Computed values

cubic CaMgRh4O8 [F-43m] / r2SCAN (remark: doubtful: it includes the strain energy of another functional's geometry) / mixing enthalpy with respect to Fd-3m MgRh2O4 and Fd-3m CaRh2O4: 15.71 meV atom⁻¹